Simulation summary

Within PET-OMat-S (machine-learned potential), Ga6 P1 Sb5 (Pmm2, #25) is found to have a G_VRH of 30.12 GPa, an aggregate Young's modulus Y (VRH) of 74.53 GPa, a Hill-averaged Poisson ratio of 0.237, an empirically estimated Vickers hardness of 4.549 GPa, a longitudinal sound speed in the polycrystalline material of 4.112 km s⁻¹ and a S-wave velocity of the polycrystalline material of 2.414 km s⁻¹.